Calculated properties

crystal	symmetry	case	functional	remark	result
tetragonal PtNiYbAs2	P4/mmm, No. 123	periodic 2/2 multilayer	DFT-PBEsol	doubtful: the average over energy may be far from the value at the Fermi level itself, and can even change the other way	density of states within about 0.4 eV of the Fermi energy 2.076 states/eV per atom
trigonal InFe2	P-3m1, No. 164	-	DFT-PBEsol	-	density of states within about 0.4 eV of the Fermi energy 0.562 states/eV per atom; electron spin polarization in an energy window around E_F -25.16 %; maximum atom-resolved spin moment 2.359 μB; magnetocrystalline anisotropy energy (positive for an easy axis) -0.045 meV per atom; magneto-crystalline anisotropy energy (MAE) per volume (positive values favour an easy axis) -0.515 MJ/m³; μ_orb of the most magnetic element 0.059 μB